Calculated properties

At the DFT-r2SCAN level, GaAlBAs₂P (#1) (P1 ordering, 56% unlike pairs) shows an average volume per atom of 18.8 Å³/atom.
According to DFT-r2SCAN, ordered BaZn₃.₅Cd₀.₅ (#115) has an average volume per atom of 22.8 Å³/atom.
At the MACE-MPA-0+D3(BJ) (machine-learned potential) level, SbSeI (#186) shows a bulk modulus B0 of 23 GPa.
According to HISS, MAX-phase Zr₂InN (biaxial ε∥ = +1.6%, (0001) plane) has a D(E) averaged from about 0.2 eV below to about 0.2 eV above EF of 0.350 states/eV per atom and a mean biaxial stress (tension positive) of 4.637 GPa.
According to GLLB-SC, ZnN6 (C2) (+2.4% biaxial strain in the (010) plane) has a calculated bandgap energy of 5.60 eV.
At the r2SCAN+D4 level, Mg₄CdZnS₆ (#10) shows a total (electronic + ionic) dielectric constant of 24.7.
According to DFT (LDA), Pt₃Pd₂In (#70) (P = 10 GPa) has a D(E) averaged from about 0.4 eV below to about 0.4 eV above EF of 0.807 states/eV per atom.
According to DFT-r2SCAN, TiNiCo₂ (#123) (remark: doubtful) has an enthalpy of formation of -0.29 eV per atom.